Computed values

CdGa2SnO6 (P-6m2, no. 187); r2SCAN meta-GGA; density 6.076 g/cm³; mean distance to the nearest neighbour 2.015 Å; lattice constant a 3.422 Å; lattice constant c 12.58 Å; mean distance from the Ga site to its 6 nearest neighbours 2.179 Å